Computed values

crystal  symmetry  theory  remark  result
MoCu  Pnma  optB88-vdW  doubtful: it includes the strain energy of another functional's geometry  ΔE relative to Pmma 10.69 meV/atom
TaRh  P21/m  DFT (LDA)  doubtful: it includes the strain energy of another functional's geometry  ΔE relative to Pmma 12.63 meV/atom
CrRh intermetallic  Pm-3m, cubic  DFT-r2SCAN  -  ΔE relative to Pmma -125.1 meV/atom; polycrystalline Poisson's ratio ν (Hill average) 0.376
NiIn5 intermetallic  I4/mcm, tetragonal  SCAN  doubtful: it includes the strain energy of another functional's geometry  ΔE relative to Pmma 8.62 meV/atom
GeSe  P6_3/mmc, hexagonal  PET-MAD-S 1.6 (machine-learned potential)  doubtful: it includes the strain energy of another functional's geometry  ΔE relative to Pmma 140.4 meV/atom
LaZrNO2  I212121  DFT-r2SCAN  -  ΔE relative to Pmma -139.2 meV/atom